Computed values

CaZn3O4 (010) surface (Amm2), slab thickness = 3.9 Å | WC (remark: doubtful: the cells may differ in a second way, such as a distortion that only some of them made, so their differences needn't come from the stated change) | surface energy σ 2.74 J/m^2
C54 TiSi2 (Fddd), (001) surface, 10.6 Å film | GGA-PBEsol | surface energy σ 2.12 J/m^2
titanium dioxide-II (010) surface, slab thickness = 5.4 Å | SevenNet-0 (machine-learned potential) | surface energy σ 0.65 J/m^2; vs experiment: TiO2 (rutile, P42/mnm): mean surface energy = 2.2 J/m² (calorimetry)
Hf4CN2 (I4/mmm), (100) surface, 8.9 Å film | r²SCAN (remark: doubtful: it includes the strain energy of another functional's geometry) | surface energy σ 1.69 J/m^2
Heusler Co2MnSi (Fm-3m), (110) surface, 5.9 Å film | GGA-PBE (remark: doubtful: it includes the strain energy of another functional's geometry) | surface energy σ 2.15 J/m^2
Hf2CN (10-10) surface (P-3m1), slab thickness = 8.2 Å | GGA-PBE (remark: doubtful: it includes the strain energy of another functional's geometry) | surface energy σ 2.56 J/m^2
RbNaHI (110) surface (P4mm), slab thickness = 6.1 Å | GGA-PBE | surface energy σ 0.07 J/m^2
Ta2C (Pbcn), (001) surface, 5.4 Å film | WC (remark: doubtful: it includes the strain energy of another functional's geometry) | surface energy σ 3.95 J/m^2
rock-salt PbTe (Fm-3m), (001) surface, 6.4 Å film | PET-OMAD-S (machine-learned potential) | surface energy σ 0.16 J/m^2
TiGeO4 (010) surface (Cmmm), slab thickness = 6.4 Å | GGA-PBEsol | surface energy σ 0.75 J/m^2
Cs2O6BrCl (010) surface (Cm), slab thickness = 9.6 Å | GGA-PBEsol | surface energy σ 0.15 J/m^2
MgGeP2 (magnesium germanium phosphide) (I-42d), (110) facet, slab thickness = 6.1 Å | SevenNet-0 (machine-learned potential) | surface energy σ 0.65 J/m^2